{"formula": "AlZr3C", "sg": "Cmcm", "case": "point defect C_i^{×}, 30-atom cell, from the pure elements", "xc": "optB88-vdW", "remark": "doubtful: it includes the strain energy of another functional's geometry", "defect formation energy [eV]": -0.4}
{"formula": "RuV3", "sg": "Fm-3m", "case": "point defect Vac_V^{×} (next to 8 V), 32-atom cell, Ru-rich", "xc": "MS0", "remark": "doubtful: it includes the strain energy of another functional's geometry", "defect formation energy [eV]": 2.0}
{"formula": "Al3RhIr2Zr3", "sg": "P31m", "case": "point defect V_Al^{×}, 27-atom cell, from the pure elements", "xc": "DFT (PBEsol)", "defect formation energy [eV]": 2.8}
{"formula": "ZrHf3Se3Te5", "sg": "P3m1", "case": "point defect V_Se^{×} (site 1 of 3), 48-atom cell, from the pure elements", "xc": "rev-vdW-DF2", "remark": "doubtful: it includes the strain energy of another functional's geometry", "defect formation energy [eV]": 4.3}
{"formula": "SnCuMgS4", "sg": "Imma", "case": "point defect V_S^{×} (next to 1 Cu, 2 Mg and 1 Sn), 28-atom cell, from the pure elements", "xc": "HSE06 hybrid DFT", "remark": "doubtful: it includes the strain energy of another functional's geometry", "defect formation energy [eV]": -1.0}
{"formula": "CaPt3B", "sg": "P-6m2", "case": "neutral Pt-on-B antisite, 30-atom cell, from the pure elements", "xc": "HSE06 hybrid DFT", "remark": "doubtful: it includes the strain energy of another functional's geometry", "defect formation energy [eV]": 2.3}
{"formula": "TlMnAsI6", "sg": "P312", "case": "neutral As interstitial, 27-atom cell, from the pure elements", "xc": "r2SCAN meta-GGA", "defect formation energy [eV]": 1.0}
{"formula": "Al4Ga2AsSb5", "sg": "C2", "case": "point defect V_Al^{×} (next to 4 Sb), 36-atom cell, from the pure elements", "xc": "r2SCAN+D3(BJ)-ATM", "remark": "doubtful: it includes the strain energy of another functional's geometry", "defect formation energy [eV]": 2.9}
{"formula": "Ga2Sc2GeO8", "sg": "C2/m", "case": "point defect V_O^{×} (next to 3 Ga and 1 Sc), 26-atom cell, from the pure elements", "xc": "r2SCAN meta-GGA", "defect formation energy [eV]": 5.3}
{"formula": "ordered Mg0.25Cd0.75Te", "sg": "I-42m", "case": "point defect V_Te^{×}, 32-atom cell, from the pure elements", "xc": "DFT (PBEsol)", "defect formation energy [eV]": 2.7}
{"formula": "Al2InSc3N6", "sg": "P2/m", "case": "point defect V_Al^{×}, 24-atom cell, from the pure elements", "xc": "r2SCAN meta-GGA", "remark": "doubtful: the cell, or its vacuum, may be too small for this result", "defect formation energy [eV]": 5.9}
{"formula": "Al2CuAu7", "sg": "I4/mmm", "case": "point defect V_Al^{×}, 30-atom cell, from the pure elements", "xc": "DFT (PBEsol)", "defect formation energy [eV]": 1.7}
{"formula": "PdFe15", "sg": "Pm-3m", "case": "point defect Pd_Fe^{×} (site 4 of 4), 32-atom cell, Fe-rich", "xc": "PET-OMat-S (machine-learned potential)", "defect formation energy [eV]": -0.1}
{"formula": "Ru3Mn8Nb", "sg": "P3m1", "case": "point defect V_Mn^{×} (site 1 of 4), 36-atom cell, from the pure elements", "xc": "SCAN+rVV10", "remark": "doubtful: it includes the strain energy of another functional's geometry", "defect formation energy [eV]": 2.3}
{"formula": "Al2Ga2In3P7", "sg": "R3m", "case": "point defect V_P^{×} (site 5 of 7), 42-atom cell, from the pure elements", "xc": "vdW-DF2", "remark": "doubtful: it includes the strain energy of another functional's geometry", "defect formation energy [eV]": 2.1}
{"formula": "WV3Ta2", "sg": "R-3m", "case": "point defect Ta_W^{×}, 24-atom cell, from the pure elements", "xc": "r2SCAN+D3(BJ)-ATM", "defect formation energy [eV]": 0.7}
{"formula": "BiIn2Pd8", "sg": "P4/mmm", "case": "point defect Bi_Pd^{×} (site 1 of 3), 33-atom cell, from the pure elements", "xc": "DFT (PBEsol)", "defect formation energy [eV]": 0.7}
{"formula": "Ca2Cs2PAs", "sg": "P4mm", "case": "point defect V_Cs^{×} (next to 4 As, 4 Ca, 4 Cs and 2 P), 48-atom cell, from the pure elements", "xc": "HSE06 hybrid DFT", "remark": "doubtful: it includes the strain energy of another functional's geometry", "defect formation energy [eV]": 2.2}
{"formula": "In5MgSe8", "sg": "I-4m2", "case": "point defect V_Se^{×} (next to 3 In and 1 Mg), 28-atom cell, from the pure elements", "xc": "DFT (PBEsol)", "defect formation energy [eV]": 2.6}
{"formula": "SnGaAg2Se4", "sg": "I-4", "case": "point defect Ga_Sn^{×}, 40-atom cell, from the pure elements", "xc": "PET-OMat-S (machine-learned potential)", "defect formation energy [eV]": -0.8}
{"formula": "InPdTiMg", "sg": "P4mm", "case": "point defect Ti_In^{×}, 32-atom cell, from the pure elements", "xc": "r2SCAN meta-GGA", "defect formation energy [eV]": 0.3}
{"formula": "IrLi2Si3", "sg": "P63/mmc", "case": "point defect N_i^{×}, 36-atom cell, from the pure elements", "xc": "DFT (PBEsol)", "defect formation energy [eV]": 0.3}
{"formula": "ZnLa2Ca", "sg": "P4mm", "case": "point defect La_Ca^{×}, 32-atom cell, from the pure elements", "xc": "r2SCAN+D3(BJ)-ATM+SOC", "remark": "doubtful: it includes the strain energy of another functional's geometry", "defect formation energy [eV]": -0.2}
{"formula": "GaV8C4", "sg": "P-1", "case": "point defect Vac_C^{×} (site 1 of 2), 26-atom cell, from the pure elements", "xc": "r2SCAN meta-GGA", "defect formation energy [eV]": 2.5}